Simulation summary

ωB97M-V//ωB97X-D3(BJ) (ωB97X-V for some structures) run on gas-phase reaction MoOF4 + SiF(OSiH3)3 → Mo(OSi(OSiH3)3)F5, second reactant: a molecular model of a fluoride; surface modeled: silica finished: Eckart tunnelling factor κ at 100 °C for the highest TS = 1, Eckart tunnelling factor κ at 200 °C for the highest TS = 1, Eckart tunnelling factor κ at 300 °C for the highest TS = 1, Eckart tunnelling factor κ at 400 °C for the highest TS = 1